Task: estimate the OFR2 result for Pd3Mo (I4/mmm, tetragonal).
Answer: density of states within about 0.2 eV of the Fermi level 0.755 states/eV per atom and mean Fermi velocity 3.787 10⁵ m/s

Task: estimate the HSE12s result for the (110) surface of TaNb3Ru4 (P4/mmm) (10.7 Å film).
Answer: work function 4.56 eV

Q: What does r2SCAN+rVV10 give for neutral Ta_Cr in CrMoTa4 (P4/mmm, tetragonal) (24-atom simulation cell, with respect to the elemental phases)?
A: The defect formation energy is 0.19 eV.

Task: estimate the HSE06+D3 result for a sheet of In2Sb4Te9 (Cm) (1 layer).
Answer: calculated smallest direct gap 1.003 eV and hole mass (harmonic mean over directions) 0.302 m_e

Task: estimate the r2SCAN meta-GGA result for neutral Vac_Ge (site 3 of 8) in Sn5Ge8C (Cm, monoclinic) (42-atom simulation cell, with respect to the elemental phases) (remark: doubtful).
Answer: defect formation energy 1.16 eV

Q: What does HISS give for Ga2Co5Mn(100) (I4/mmm, tetragonal) (film thickness 6.0 Å)?
A: The calculated band gap is 0.00 eV.

Task: estimate the r2SCAN meta-GGA result for YCu3Al2 (Cmcm).
Answer: lattice constant a 9.490 Å, lattice constant b 7.983 Å and lattice constant c 5.158 Å

Q: What does SG4 give for yttrium(III) selenide(001) (Fddd, orthorhombic) (film thickness 18.1 Å)?
A: The electron affinity is 3.63 eV.

Task: estimate the DFT-LDA result for ordered Sr0.8Ca0.2O(001) (I4/m, tetragonal) (film thickness 7.6 Å).
Answer: ionization potential 4.04 eV

Task: estimate the rev-vdW-DF2 result for As2Te2S (C2/m, monoclinic).
Answer: energy of formation -0.04 eV per atom

Task: estimate the HSE06 hybrid DFT result for AlGa2B2P5 (Cm, monoclinic).
Answer: energy of formation -0.38 eV per atom

Task: estimate the vdW-DF result for Sb substituting for Ge (site 1 of 2) in CuInGe2O6 (R3) (1 in 8).
Answer: density of states within about 0.4 eV of the Fermi level 0.244 states/eV per atom